First-principles data

HSE06 gives the Ta–Al complex (Ta<sub>Zr</sub>–Al<sub>Zr</sub>) in monoclinic zirconium(IV) oxide in P2<sub>1</sub>/c (remark: the host may rearrange around Al_Zr–Ta_Zr(+2); the host may rearrange around Al_Zr(+1)) a binding energy (positive if they attract) (Fermi level at the host's own trapped hole's level) of -0.02 eV.
r²SCAN with HSE06 band edges predicts that S replacing F in Y(CN<sub>2</sub>)F in P2<sub>1</sub>/m (in equilibrium with the phases into which the crystal would decompose) has a formation energy with Fermi level in mid gap of 2.23 eV.